Within DFT-r2SCAN, the (02-21) face of CuPt-type PtAg is found to have a work function φ of 4.84 eV.

The (102) surface of NaCa2Zn4N4F (P21/m) was studied in DFT-r2SCAN, where its E_surf equals 0.84 J/m^2.

Within DFT-r2SCAN, the (010) surface of WRuOs (Ama2) is found to have a work function φ of 4.62 eV.

Within DFT-r2SCAN, the (10-10) face of Zn3Ti4N7 (No. 146) is found to have an E_surf of 1.49 J/m^2.

Within DFT-HSE06, CdZnO2 (Pmc21) is found to have a formation energy per atom of -1.27 eV per atom.

Within DFT-HSE06, YTiOsO6 (No. 149) is found to have a computed bandgap of 2.70 eV.

FeAl2(PO4)3 (No. 2) was studied in r2SCAN+U, where its computed minimum direct energy gap equals 2.94 eV.

Within r2SCANh, of the electrons alone, at long wavelengths, Li5Sc4TiIr4InSn5 (I-4) is found to have a refractive index (RI) of 4.252 and a Δn of 0.023.

Within DFT-r2SCAN, KAsP2O7 (No. 2) is found to have a bulk modulus B0 of 32 GPa.

LiLuMg18Se16S4 (No. 156) was studied in DFT-HSE06, where its computed minimum direct energy gap equals 1.47 eV.

Within DFT-r2SCAN, the (10-14) face of LaNdRhIrO6 (No. 146) (remark: may be polar) is found to have an E_surf of 1.46 J/m^2.

Within r2SCAN+D4, the (2 1 2) face of (BF3)(SOClF)(CF4)2 (No. 1) is found to have an E_surf of 0.07 J/m^2.